| compound | space group | functional | compression modulus [GPa] |
|---|---|---|---|
| Zr4Hf3Sc8CdN16 | R3m | r2SCAN meta-GGA | 230 |